Simulation summary

Within r²SCAN-D4/SMD//B3LYP-D4, the Si–N bond-breaking reaction between HCl and Si(NH$_{2}$)$_{3}$-NHSiH$_{3}$ (silicon nitride in the cluster approximation) under aqueous conditions (3 further explicit waters, etchant at 1 mol/L, its parts already together, an alternative to the lowest path found, direct path with no adduct) (remark: this method missed its lab check; ωB97M-V's Si-N barriers are far below those from measured etch rates) is found to have a Gibbs free energy barrier at 25 °C (largest rise from the reactants or any preceding minimum) of 141.6 kJ/mol.

Within PBEsol ΔSCF on r²SCAN+rVV10 geometries, GaN(0001), with OH on three in four of the top Ga atoms and H2O on the rest (remark: its lab check passed, but had no case like this; the slab has an unscreened polarization field; the surface is metastable, as it has a lower form) is found to have an interior N 1s BE (depth ≈ 6 Å, vs. E$_{vac}$, one-point calibration to experiment) of 402.37 eV.

Interstitial O in HfO2 (Pca21) (charge -1, spin 1/2, about C1 symmetry, nucleus: Hf with 8 O at 2.05 to 2.32 Å, 4.31 Å from the atom with the most spin) was studied in hybrid DFT (HSE06) (remark: this charge is never the stable one; the electron may be partly the host's own; the isotropic part lacks core polarization), where its Hf-177 isotropic HFCC equals 9.89 MHz and its dipolar ¹⁷⁷Hf hyperfine coupling constant T (A∥ = a$_{iso}$ + 2T) equals 3.95 MHz.

An In atom (bonded to 5 O; to 6 O without the defect; 2.52 Å from the defect) at interstitial H (charge -1; as H on metal; nearest metals In at 2.0 Å, In at 2.0 Å, In at 2.5 Å, In at 3.0 Å and Zn at 3.1 Å) in amorphous mixed oxide of indium, gallium and zinc in the atomic proportions 10:1:1 was studied in HSE06 on r²SCAN geometries (remark: such values missed their lab check, which had only other elements; a learned potential made the glass; usually not the lowest form at this charge), where its ¹¹⁵In C_Q equals 281 MHz.

Within optB88-vdW//rev-vdW-DF2, the reaction Ni(dmap)* → Ni* + dmap* on Ni(111) (dmap: 1-dimethylamino-2-propoxide) (remark: this method puts whole depositions too far uphill) is found to have a ΔE of reaction with adsorbates at infinite separation of 0.31 eV.

Within DFT (r2SCAN), an O atom (bonded to 1 In, 1 Ga and 1 Zn at 1.84 to 2.14 Å) in low-density a-InGaZnO$_{4}$ (ρ = 4.75 g/cm³) (defect-free, quenched sample 8) (remark: such values missed their lab check; a learned potential made the glass) is found to have a C_Q(¹⁷O) of 5.82 MHz and an asymmetry parameter η of the electric field gradient tensor of 0.34.

F incorporated on the O sublattice ($\mathrm{F_{O}}$) in hexagonal GeO$_{2}$ (in its lowest form at each charge) was studied in DD-r²SCAN (remark: not checked against measurements), where its relaxation volume for q = -1, E$_{F}$ at the VBM equals 0.4 Å^3, its V$_{rel}$ (q = -1, E$_{F}$ = CBM) equals -7.2 Å^3, its strain derivative of the defect formation energy, dE_f/dε, for biaxial tension in the (001) plane, q = -1, E$_{F}$ at the VBM equals -27 meV/%, its strain derivative of the defect formation energy for uniaxial stress along [100] (tensile strain positive), charge state -1, E$_{F}$ at the VBM, minimum over defect orientations equals -21 meV/% and its formation energy change per unit tensile strain under [100] uniaxial stress, highest value over orientations, q = -1, E$_{F}$ at the valence band maximum equals -1 meV/%.

Within RPBE//PBE0-D3(BJ), the gas-phase reaction SiCl3CH2CHCH2 → CH2CHCH2Cl + SiCl2 (remark: the same calculation in ωB97M-V missed its lab check on main-group barriers) is found to have a one-step enthalpy of activation, 298 K of 283.7 kJ/mol.

Within r²SCAN + transition-state theory with r²SCAN vibrations, the Rh adatom on Al-terminated CsCl-type RhAl(111) (ideal cut, lowest-energy termination) (remark: this method missed its lab check on pure metals' adatoms; this ideal face wouldn't be stable in equilibrium) is found to have a log10 of the defect diffusion coefficient in cm²/s at 300 °C of -20.6, a common logarithm of the surface mass-transport product δD (cm³/s) in stoichiometric material at 100 °C of -42.0, a common logarithm of the surface mass-transport product δD (cm³/s) in stoichiometric material at 300 °C of -30.6 and a common logarithm of the surface mass-transport product δD (cm³/s) in stoichiometric material at 400 °C of -27.5.

Within PBE0-D3(BJ) on r²SCAN+rVV10 geometries, one Ar atom in SiO$_{2}$ in a low-density amorphous state (at one cell's lowest site, centred 3.35 Å from the nearest atom of the undisturbed glass, closest contact Ar to O 3.36 Å) (remark: not checked against measurements; the glass is a bond-switching model) is found to have a solution energy E$_{sol}$ (gas-phase reference, negative = bound) of -0.22 eV.

Within optB88-vdW//r²SCAN+rVV10, MoO2Cl2 adsorbed on a full inhibitor layer of 1,2,4-triazole (bound by triazole → C2H2N3* + ½ H2; 5.6 per nm²) on clean TiN(100) surface (1.78 nm² cell) (remark: not checked against measurements) is found to have an energy change on adsorption of the intact molecule (negative if bound) of -1.00 eV.

gaseous GaMe2(iPr) (name: isopropyldimethylgallium) was studied in B2GP-PLYP-D3(BJ)//ωB97X-D3(BJ), where its vertical IP equals 8.68 eV.

antiparallel bilayer HfSe$_{2}$ halfway between the AbC AcB and AbC BaC stackings (sites lettered from the bottom, anions in capitals, doped by two symmetric gates, carriers at 300 K, atoms held fixed) was studied in r²SCAN+rVV10 (remark: not checked against measurements), where its electronic free energy relative to AbC AcB stacking with 3×10¹³ holes per cm² equals 12.66 meV per unit cell, its electronic free energy relative to AbC AcB stacking with 1×10¹³ holes per cm² equals 12.90 meV per unit cell, its electronic free energy relative to AbC AcB stacking with 0.3×10¹³ holes per cm² equals 12.93 meV per unit cell, its electronic free energy relative to AbC AcB stacking with no carriers equals 12.94 meV per unit cell, its electronic free energy relative to AbC AcB stacking with 0.3×10¹³ electrons per cm² equals 12.95 meV per unit cell and its electronic free energy relative to AbC AcB stacking with 1×10¹³ electrons per cm² equals 12.92 meV per unit cell.

The reaction O-H* + Mo(NtBu)2(NMe2)2 → O-Mo(NtBu)2(NMe2)* + HNMe2 (Mo(NtBu)2(NMe2)2 = bis(tert-butylimido)bis(dimethylamido)molybdenum) on OH-terminated amorphous Al$_{2}$O$_{3}$ (7.2 OH nm⁻²) (2.22 nm² cell) was studied in r²SCAN+rVV10 (remark: one patch of a glass that a learned potential made; the path is probably at a poor site; the slab has a lower form), where its final-state (FS) bond length of the new Mo–O bond equals 2.03 Å.

an adlayer of C6H6 on Al-terminated γ-TiAl(110) (1.37 nm² cell) was studied in RPBE//rev-vdW-DF2 (remark: not checked against measurements; at best metastable in rev-vdW-DF2; a forced packing, past saturation), where its average adsorption energy per adsorbate at a coverage of 4.4 nm⁻² (negative if bound) equals 2.60 eV.

gas-phase cleavage of TeH(SiH$_{3}$)⁺ into TeH and SiH$_{3}$ with charge retention on SiH$_{3}$ was studied in ωB97M-V//ωB97X-D3(BJ) (remark: not checked against measurements), where its 0 K dissociation energy equals 2.12 eV.

Within rev-vdW-DF2, solid Al(iPr-guan)3 (molecular crystal, space group P-1, 2 formula units per primitive cell, hypothetical packing copied from the In analogue) (remark: this method missed its lab check on differences between like compounds; melting and decomposition are ignored; this method overstates metal-organics' vapor pressures, on average over tenfold; this functional's sublimation energies depend on the pseudopotentials) is found to have a log10 of the vapor pressure in Pa at 25 °C of -8.5, a log10 of the vapor pressure in Pa at 200 °C of 0.9, a log10 of the vapor pressure in Pa at 250 °C of 2.5, a log10 of the vapor pressure in Pa at 300 °C of 3.7 and a sublimation point at 1 Torr of 512 K.

Within HSE06 on r²SCAN geometries, a Zn atom (bonded to 4 O at 1.94 to 2.12 Å) in amorphous mixed oxide of indium, gallium and zinc in the atomic proportions 3:1:2 (defect-free, quenched sample 4) (remark: such values missed their lab check; a learned potential made the glass) is found to have a ⁶⁷Zn quadrupole coupling C_Q (eQV_zz/h) of 18.4 MHz.

the reaction Ni(dmap)* → Ni(CH3N(CH3)CH2C(CH3)O)* + H* on Si-terminated NiSi2(111) (dmap: 1-dimethylamino-2-propoxide) was studied in rev-vdW-DF2 (remark: the barrier may be too low, as DFT didn't follow the whole path), where its TS C···H distance (bond cleavage) equals 1.97 Å, its absolute value of the transition-state imaginary frequency, frozen slab equals 358 cm⁻¹, its transition-state net Bader charge of the adsorbate equals -1.02 e and its ΔE$_{ZPE}$‡ for the forward reaction equals -0.21 eV.

The reaction CH3* + H* → CH4(g) (recombinative desorption) at two neighbouring top atoms (Ga-CH3 and Ga-H) on Al$_{0.25}$Ga$_{0.75}$N(0001) with co-adsorbed H on surrounding sites (H on three top atoms in four, 1.04 nm² cell) was studied in r²SCAN+rVV10 (remark: not checked against measurements; one random arrangement of the alloy), where its ΔE$_{rxn}$ (separated products) equals 2.12 eV, its reaction energy with products still adsorbed equals 2.02 eV and its desorption energy of the gas-phase product equals 0.09 eV.

CH$_{3}$F-adsorbed hydroxylated m-ZrO$_{2}$ ($\bar{1}$11) surface, 4.5 bridging OH groups/nm² (coverage 0.75 per nm², intact) was studied in ωB97M-V//r²SCAN+rVV10 (remark: not checked against measurements), where its ΔE$_{ads}$ (negative means binding) equals -0.66 eV.

Na incorporated on the W sublattice ($\mathrm{Na_{W}}$) in WC (P$\bar{6}$m2, no. 187) was studied in DFT (r2SCAN), where its net Bader charge of sodium equals 0.77 e, its local magnetic moment on Na equals 0.0 μ_B, its V$_{rel}$ equals 2.6 Å^3, its d$_{min}$(Na-C) equals 2.33 Å and its d$_{min}$(Na-W) equals 2.80 Å.

SiH$_{4}$ on OH/H-terminated AlN(10$\bar{1}$0), one OH per top Al and one H per top N (coverage 1.08 per nm², intact) was studied in HSE06-D3//r²SCAN+rVV10 (remark: not checked against measurements; the surface is metastable, as it has a lower form), where its ΔE$_{ads}$ (negative means binding) equals -0.35 eV.

Within DFT (r2SCAN), Cl on O's site in cubic Y2O3 (Ia-3) (charge +1) (remark: such values missed their lab check) is found to have an initial-state ΔBE(O 1s) vs. defect-free crystal (single atom at r = 4.9 Å from defect center) of 0.42 eV.

Within DFT (r2SCAN), a missing Al atom ($\mathrm{v_{Al}}$) in OsAl (Pm$\bar{3}$m, no. 221) (remark: this method missed its lab check on diffusion in compounds; its lowest form is Os vacancy plus Os on Al's site; uses lower magnetic states in which it wasn't relaxed) is found to have an effective defect formation energy in the stoichiometric compound at 300 °C of 2.17 eV.

Substitutional Li ($\mathrm{Li_{Ge}}$) in α-Ge (charge -3, Li relaxed off the site, like an interstitial beside a vacancy, no free-carrier scattering, 1e20 defects/cm³) was studied in HSE06 (partly with r²SCAN force constants) + T-matrix and Boltzmann transport (remark: the same calculation in r2SCAN missed its lab check on dopants that give free carriers; rough, as its electronic state depends on the k-points; rough, as an atom is too loosely held to be harmonic), where its lattice thermal conductivity at room temperature with a boundary scattering length of 20 nm equals 5.21 W/m·K, its lattice thermal conductivity at room temperature with a boundary scattering length of 100 nm equals 8.16 W/m·K and its lattice thermal conductivity at room temperature with a boundary scattering length of 1000 nm equals 12.2 W/m·K.

Within DFT (r2SCAN), an O vacancy with added H near the interface of amorphous HfO2 on amorphous SiO2 (0.3 Å into the amorphous HfO2 from interface 1) (remark: one site in one model; shallow levels aren't counted; the passivant doesn't stay bonded at the defect; includes a wider rearrangement of the stack; its depth differs with its charge) is found to have a preferred charge state for a Fermi level at the valence band top of amorphous HfO$_{2}$ of 3 e and a most stable charge state when E$_{F}$ lies at the CBM of a-HfO$_{2}$ of -1 e.

a Mo vacancy in a stack of amorphous Al2O3 between Mo(110) electrodes with 6.2 more O per nm² (4.4 Å inside the electrode from interface 1, at a site bonded to 14 Mo, 8.9×10¹³ per cm²) was studied in DFT (r2SCAN) (remark: one site in one model; only its sign was checked against measurements), where its electron barrier shift (positive for an increase in effective work function) equals 0.01 eV.

Si (Fd-3m) with B on 0.781% of the Si sites (3.9×10²⁰ cm⁻³) (periodic array of neutral dopants, at the undoped r2SCAN lattice, no spin-orbit coupling) was studied in LAK on r²SCAN geometries (remark: the same calculation in HSE06 missed its lab check), where its optical m* for p-type carriers equals 0.362 m0 and its unscreened plasma frequency equals 1.21 eV.

Randomly distributed Al vacancies in Al$_{3}$Sc (Pm$\bar{3}$m, no. 221) (5.8 per 100 lattice sites, or 8% of the Al sites) was studied in DFT-PBEsol, where its typical Sc–Sc nearest-neighbor distance equals 4.04 Å, its typical separation of Sc from its nearest Al neighbour equals 2.85 Å and its typical Al–Al nearest-neighbor distance equals 2.85 Å.

Within scalar-relativistic r²SCAN, an isolated neutral Mn–Ga atom pair (lowest electronic state found, the interaction energy over the bare nuclei's repulsion) (remark: not checked against measurements) is found to have a screening function at an interatomic distance of 0.6 Å of 0.0356, a screening function at an interatomic distance of 0.7 Å of 0.0244, a screening function at an interatomic distance of 0.8 Å of 0.0172, a screening function at an interatomic distance of 0.9 Å of 0.0121, a screening function at an interatomic distance of 1 Å of 0.00844 and a screening function at an interatomic distance of 1.1 Å of 0.00591.

The etch step (*Si)Si(OH)3 + H2O(g) + H2O(g) → *SiH + H2O(g) + Si(OH)4(g) (H2O breaking the last Si-Si back bond, with a second H2O as the proton's relay; once the site has reacted with 2 H2O) on Si0.5Ge0.5(100)-(2×1), with one H on each dimer atom (at the Si that starts bonded to O at 1.63, O at 1.64, O at 1.65 and Si at 2.36 Å, whose 2.36 Å bond breaks, 1.22 nm² cell) was studied in r²SCAN+rVV10 (remark: its k-points omit Γ, so the gap may be too wide; one random arrangement of the alloy), where its E$_{HOMO}$ − E$_{vac}$ of the slab before reaction equals -5.15 eV and its energy of the lowest unoccupied state of the initial slab, referenced to vacuum equals -3.36 eV.